DFT results

With DFT-r2SCAN, we obtain for BaSb3 (barium antimonide) (space group #14) (at 4 GPa) (remark: doubtful: the cell's symmetry or starting geometry may have kept it from a lower structure) a density of 6.628 g/cm³, a mean NN distance of 3.004 Å, a minimum distance from Ba to its nearest neighbors of 3.485 Å, a longest Ba bond length in the first coordination shell of 3.656 Å and a relative volume variation of -15.76 %.

Calculations on AgO2Sb (space group #28) with PBE0-1/3 yield a calculated band-gap energy of 3.87 eV.